With anisotropic Eliashberg theory in r²SCAN, we obtain for LaLiMg<sub>2</sub> in P4<sub>2</sub>/mmc a superconducting temperature by anisotropic Eliashberg theory in r2SCAN of 0.0 K. With r²SCAN, we obtain for MoO<sub>6</sub>Sb<sub>2</sub> in Aea2 a density of 5.59 g/cm³, an energy above competing phases of 24 meV/atom and a cohesive energy of 4.79 eV/atom. Calculations on SSe<sub>2</sub> in P2<sub>1</sub>/c (temperature: 900, bands: hse06, carriers: electrons, doping: 19) with AMSET without the carriers' screening of phonons (r²SCAN's bands fitted to HSE06's, with spin-orbit coupling) yield a rate at which polar phonons scatter electrons in the pure crystal at 900 K of 52.3 per ps and a Seebeck coefficient with 10¹⁹ electrons per cm³ at 900 K by AMSET of -441 μV/K. Calculations on N<sub>3</sub>PtTi<sub>4</sub> in P6<sub>3</sub>/mmc with r²SCAN yield a net magnetic moment of 0.00 μB/atom. With r²SCAN, we obtain for a (110) slab of sinoite (N<sub>2</sub>OSi<sub>2</sub>) an ionization energy of 6.92 eV. Calculations on Cu<sub>3</sub>S<sub>2</sub>Te in Imm2 with r²SCAN yield a density of 5.44 g/cm³, an energy above competing phases of 19 meV/atom, a cohesive energy of 3.52 eV/atom and a states at Fermi level of 0.82 per eV per atom. With r²SCAN, we obtain for BeHgSe<sub>4</sub>Zn<sub>2</sub> in I-4 a calculated band gap of 1.51 eV. Calculations on AgIn<sub>5</sub>Rh<sub>4</sub> in P3m1 with r²SCAN yield a net magnetic moment of 0.00 μB/atom. Calculations on AlB<sub>2</sub>FeO<sub>6</sub> in R-3 (temperature: 300, grain: 20, mass of: Al, mass: 55.9) with Boltzmann equation in r²SCAN+U, with Al's mass set to 55.9 (remark: without scattering by spins) yield a mean lattice thermal conductivity at 300 K by the Boltzmann equation in r2SCAN+U, with one element's mass changed of 19.52 W/(m K), a lattice thermal conductivity in its best direction at 300 K by the Boltzmann equation in r2SCAN+U, with one element's mass changed of 20.50 W/(m K), a lattice thermal conductivity in its worst direction at 300 K by the Boltzmann equation in r2SCAN+U, with one element's mass changed of 17.56 W/(m K), a ratio of the best direction's lattice thermal conductivity to the worst's at 300 K by the Boltzmann equation in r2SCAN+U, with one element's mass changed of 1.17, a mean lattice thermal conductivity with one isotope of each element at 300 K by the Boltzmann equation in r2SCAN+U, with one element's mass changed of 19.74 W/(m K) and a lattice thermal conductivity along a at 300 K by the Boltzmann equation in r2SCAN+U, with one element's mass changed of 20.50 W/(m K). With r²SCAN, we obtain for SiC3 in C2/m a net magnetic moment of 0.00 μB/atom. Calculations on Sc6MgB8N3 in P-3m1 (spin-orbit: if heavy) with r²SCAN yield a resistivity at 300 K of a square wire 8 nm wide in r2SCAN, with any correction for spin-orbit coupling of 27.3 μΩ cm. With anisotropic Eliashberg theory in r²SCAN, we obtain for ThSi2-type BaGe2 in I41/amd (spin-orbit: if heavy) a superconducting temperature by anisotropic Eliashberg theory in r2SCAN, with any correction for spin-orbit coupling of 4.9 K.